Computed values

crystal & system & theory & remark & result \\
\hline
amorphous Al3O3N & reaction Al-O + H2 → Al-H + H-O of one molecule with one Al-O bond, at one 1.74 Å bond picked for a low transition state, with the attacked Al bonded to 3 O and 1 N, and the leaving O to 3 Al at angles of 117° and 126° to the bond, with the molecule beside it, before it reacts & r2SCAN+rVV10 & a learned potential made the glass & Bader effective charge of the Al being attacked 2.47 e; atoms-in-molecules (AIM) net charge of the leaving oxygen -1.66 e; q_Bader(attacking H of the molecule) 0.03 e; AIM charge on the hydrogen atom being transferred -0.06 e \\
LaAlO3 glass & reaction Al-O + HCl → Al-Cl + H-O of one molecule with one Al-O bond, at one 1.74 Å bond picked for a low transition state, with the attacked Al bonded to 4 O, and the leaving O to 2 Al and 1 La at angles of 114° and 139° to the bond, before the molecule comes & r2SCAN+rVV10 & a learned potential made the glass & Bader effective charge of the Al being attacked 2.48 e; atoms-in-molecules (AIM) net charge of the leaving oxygen -1.63 e \\